Compound & Space group & Case & Theory & Surface energy σ [J/m²] \\
\hline
Ti3TaIr2O & Fd-3m & (331) surface & r²SCAN & 2.47 \\